First-principles data

O vacancy with 2 N in place of 2 O beside it near the interface of monoclinic HfO2(001) on amorphous SiO2, d = 0.2 Å from interface 1 into m-HfO2; DFT (r2SCAN) (remark: one site in one model; involves a charge at which two N have bonded as N2 or its anion; the defect moves or rebonds away from this site; includes a wider rearrangement of the stack; the same calculation in HSE06 missed its lab check); thermodynamic transition level ε(+2/0) referenced to the valence band maximum of monoclinic HfO2: 1.85 eV